First-principles data

We ran r²SCAN on HSE06 geometries on interstitial Mn in diamond cubic Si (Fd-3m) (charge 0, spin 3/2, about C3v symmetry, nucleus: Si with 4 Si at 2.36 to 2.42 Å and 1 Mn at 2.70 Å, 2.7 Å from the atom with the most spin, mean of 3 alike) and found that its integrated spin magnetization in the atom's Voronoi volume is -0.004 electrons.

We ran r²SCAN on HSE06 geometries on a pair made of a vacancy on the C sublattice and a P dopant on a C site in 4H-SiC (4H polytype, charge +2, spin 1/2, on the quasi-cubic site of C and the quasi-cubic site of C, about C1 symmetry, nucleus: Si with 3 C at 1.84 to 1.88 Å, 3.23 Å from the atom with the most spin) and found that its integrated spin magnetization in the atom's Voronoi volume is 0.179 electrons.

We ran r²SCAN on HSE06 geometries on a vacancy on the Hf sublattice in polar orthorhombic HfO₂ (Pca2₁) (charge -3, spin 1/2, about C1 symmetry, nucleus: Hf with 7 O at 2.03 to 2.26 Å, 3.2 Å from the atom with the most spin) (remark: this charge is never the stable one; the electron may be partly the host's own) and found that its integrated spin magnetization in the atom's Voronoi volume is -0.003 electrons.